Simulation summary

ScHfFe₄ in F-43m; DFT-PBE; DOS within ~0.2 eV of EF 0.669 states/eV per atom; spin polarization near the Fermi level 18.70 %; maximum spin magnetic moment on a single atom 1.749 μB
LaRu₂As₂ in I4/mmm; DFT (LDA); DOS within ~0.2 eV of EF 0.546 states/eV per atom
SnNbS₄ in P3m1, constrained to the SnPtS₄ lattice; DFT (LDA); DOS within ~0.2 eV of EF 0.452 states/eV per atom
PbAl₂SnO₆ in P4/mmm; DFT-PBE; DOS within ~0.2 eV of EF 0.223 states/eV per atom; Hill-averaged shear modulus GH 25.39 GPa; VRH Young's modulus 72.45 GPa; C11 194.9 GPa; C12 186.7 GPa; C13 106.5 GPa
TiSiP₂I₂ in Pm, at 2 gigapascals; rev-vdW-DF2; DOS within ~0.2 eV of EF 0.335 states/eV per atom
CoCu3Al3 in Imm2, +2.25% biaxial strain in the (100) plane; TPSS; DOS within ~0.2 eV of EF 0.375 states/eV per atom
SmLaRh₂Pt₂ in Imm2, +3% (001) biaxial strain, out-of-plane dimension fixed; DFT-r2SCAN (remark: doubtful: the cells may be in different spin or electronic states, so their differences needn't come from the stated change); DOS within ~0.2 eV of EF 0.939 states/eV per atom; spin polarization near the Fermi level 48.77 %; maximum spin magnetic moment on a single atom 5.604 μB
CoAgZn₂ in P4/mmm, (001) in-plane biaxial strain of +1%; DFT-r2SCAN (remark: doubtful); DOS within ~0.2 eV of EF 0.423 states/eV per atom
TiGe in P63/mmc; DFT-PBEsol; DOS within ~0.2 eV of EF 0.271 states/eV per atom
gallium(III) antimonide in R-3m; DFT-PBE (remark: doubtful); DOS within ~0.2 eV of EF 0.029 states/eV per atom
Mn₂Ir₃Au₃ in P-4m2, constrained to the Mn₂Co₃Au₃ lattice; DFT-PBEsol; DOS within ~0.2 eV of EF 0.788 states/eV per atom; spin polarization near the Fermi level 45.96 %; maximum spin magnetic moment on a single atom 3.548 μB
ZrMoP₂ in Imm2, +0.5% [001] uniaxial strain; DFT-PBEsol; DOS within ~0.2 eV of EF 0.288 states/eV per atom; strain energy per atom 0.216 meV per atom; uniaxial stress σ (positive in tension) 0.899 GPa
Ge₅As₃ in P4/mmm, P4/mmm ordered phase, 42% dissimilar pairs; DFT-r2SCAN (remark: doubtful); DOS within ~0.2 eV of EF 0.499 states/eV per atom
Ge₃S₂Se₄ in P-3m1; DFT (LDA); DOS within ~0.2 eV of EF 0.229 states/eV per atom
ErCoAgB₂ in I-4m2; PBEsol+SOC; DOS within ~0.2 eV of EF 1.604 states/eV per atom; maximum spin magnetic moment on a single atom 2.480 μB
ZrNbF₆ in Fm-3m, +3% (001) biaxial strain, out-of-plane dimension fixed; DFT-PBEsol; DOS within ~0.2 eV of EF 1.091 states/eV per atom; strain energy per atom 23.94 meV per atom; average in-plane stress (tensile positive) 7.114 GPa